Simulation summary

formula & symmetry & system & method & remark & result \\
\hline
ordered Cd$_{0.5}$Zn$_{0.5}$S & P3m1 & -1% axial strain in the [0001] direction & DFT (PBEsol) & without LO-TO splitting & ω$_{max}$(Γ) 328 cm-1 \\
Hf$_{4}$VC$_{5}$ & R-3m & - & DFT (PBEsol) & - & formation energy from the elements -0.85 eV atom⁻¹ \\
V$_{2}$O$_{5}$ & - & two-dimensional crystal, strained +0.75% along both in-plane axes & DFT (PBE) & - & ionization potential 8.72 eV \\
HfZr$_{2}$N$_{3}$ & Immm & -1% isotropic strain within the (100) plane & PET-OMat-S (machine-learned potential) & - & cell volume per atom 11.8 Å3/atom \\
ordered Mo$_{0.5}$W$_{0.5}$SSe & P-6m2 & - & DFT (PBE) & doubtful: it includes the strain energy of another functional's geometry & formation energy from the elements -0.73 eV atom⁻¹ \\
Ta$_{2}$N$_{2}$PF & Pc & - & PBE+D3(BJ) & - & cell volume per atom 13.4 Å3/atom \\
Sc5Sn3 & P63/mcm & on the lattice of Ti5Sn3 & LDA (VWN) & - & calculated energy band gap 0.00 eV \\
ordered Ge$_{0.5}$Si$_{0.5}$O$_{2}$ & P2/m & - & HSE06+D3(BJ) & doubtful: it includes the strain energy of another functional's geometry & configurational energy (Pmn21 ordering taken as zero) -2.934 meV atom⁻¹ \\